Compound, Theory, Remark, Reaction enthalpy ΔHr (298 K) [kJ/mol]
Hf(NH2)2I2 + NH3 → Hf(NH2)3I + HI (gas-phase protonolysis), PBE0-D3(BJ)//ωB97X-D3(BJ), the same calculation in ωB97M-V missed its lab check on transition metals' reaction enthalpies, 81.6